{"formula": "V₂MoZn", "sg": "#71", "xc": "LDA", "density of states within about 0.4 eV of the Fermi level [states/eV per atom]": 0.971}
{"formula": "Sr2MgCdAl8", "sg": "Immm", "xc": "PBEsol+D3(BJ)", "remark": "doubtful: it includes the strain energy of another functional's geometry", "energy of formation [eV per atom]": -0.09}
{"formula": "ordered Mg₀.₇₅Hg₀.₂₅S", "sg": "#65", "xc": "HSE06", "calculated band gap [eV]": 1.15}
{"formula": "FeCoAl2", "sg": "Fm-3m", "xc": "BEEF-vdW", "lowest optical phonon at the zone centre (negative if imaginary) [cm⁻¹]": 241.3}
{"formula": "Cl", "sg": "#14", "case": "at 3 gigapascals", "xc": "GW (G0W0 from r²SCAN)", "calculated smallest direct gap [eV]": 4.393}
{"formula": "InGa₄PAs₄", "sg": "#8", "xc": "HSE06", "calculated band gap [eV]": 1.24}
{"formula": "CaRh₃InGe", "sg": "#187", "xc": "HSE06", "remark": "doubtful", "density of states within about 0.2 eV of the Fermi level [states/eV per atom]": 0.405}
{"formula": "TiAs", "sg": "#187", "case": "-1% equibiaxial strain in (0001)", "xc": "HSE12s", "remark": "without LO-TO splitting", "top optical phonon [cm⁻¹]": 262}
{"formula": "HfIrGa", "sg": "#216", "xc": "HSE06", "remark": "doubtful: it includes the strain energy of another functional's geometry", "energy of formation [eV per atom]": -0.72}
{"formula": "CaPbHf2O6", "sg": "Imm2", "case": "+3% biaxial strain in the (100) plane, other dimensions held", "xc": "PBEsol", "remark": "without LO-TO splitting", "top optical phonon [cm⁻¹]": 738}
{"formula": "HfTi2Ag2NiAl3", "sg": "Amm2", "xc": "r²SCAN+rVV10", "volume [Å³ per atom]": 16.1}
{"formula": "ZnMoN₂", "sg": "#194", "case": "+0.5% equibiaxial strain in (0001)", "xc": "AM05", "calculated smallest direct gap [eV]": 1.542}
{"formula": "Ge₂Zn₃O₅", "sg": "#8", "xc": "r²SCAN0", "volume [Å³ per atom]": 13.5}
{"formula": "FeCo₄Pd", "sg": "#156", "xc": "EAM (force field)", "shear modulus (Hill average) [GPa]": 52.81, "Young's modulus (Hill average) [GPa]": 143.4, "elastic constant C11 [GPa]": 237.7, "elastic constant C12 [GPa]": 153.7, "elastic constant C13 [GPa]": 111.2, "elastic constant C33 [GPa]": 287.7}
{"formula": "SrAuSb", "sg": "P-6m2", "xc": "SevenNet-l3i5 (machine-learned potential)", "elastic constant C44 [GPa]": 9.36, "Poisson's ratio (Hill average)": 0.328, "longitudinal speed of sound in a polycrystal [km/s]": 2.748, "transverse speed of sound in a polycrystal [km/s]": 1.389, "elastic Debye temperature [K]": 150.0}
{"formula": "Rb4SeTe", "sg": "R-3m", "xc": "r²SCAN", "static permittivity": 5.7}
{"formula": "KNaHgTe₂", "sg": "#119", "xc": "vdW-DF3-opt1", "lowest optical phonon at the zone centre (negative if imaginary) [cm⁻¹]": 56.95}
{"formula": "BeCd3Te3S", "sg": "Cm", "xc": "PBEsol", "remark": "doubtful", "mean electronic relative permittivity": 8.241, "long-wavelength refractive index (mean over directions)": 2.871}
{"formula": "CdBe₂S₂Se", "sg": "#44", "xc": "PET-OMat-S (machine-learned potential)", "bulk modulus [GPa]": 70}
{"formula": "NaLuRuH6", "sg": "F-43m", "xc": "HISS+SOC", "calculated band gap [eV]": 4.68}
{"formula": "MgOCl", "sg": "#12", "xc": "HSE06+D3", "mean distance from the Mg site to its 7 nearest neighbours [Å]": 2.314}
{"formula": "FeC2N2SeS", "sg": "Cm", "xc": "r²SCAN", "remark": "not the ground state; doubtful: it includes the strain energy of another functional's geometry", "energy of formation [eV per atom]": 0.14}
{"formula": "W₂Si", "sg": "#164", "case": "keeping the W₂Al lattice", "xc": "r²SCAN", "density of states within about 0.2 eV of the Fermi level [states/eV per atom]": 0.643, "mean Fermi velocity [10⁵ m/s]": 6.352, "Drude plasma energy (mean over directions) [eV]": 7.405, "Drude plasma energy (in the basal plane) [eV]": 6.919, "Drude plasma energy (along c) [eV]": 8.292, "resistivity times mean free path, ρλ (mean over directions) [10⁻¹⁶ Ω m²]": 6.662}
{"formula": "BaScSiF", "sg": "#129", "case": "+1.5% equibiaxial strain in (100)", "xc": "SCAN+rVV10", "calculated smallest direct gap [eV]": 0.822}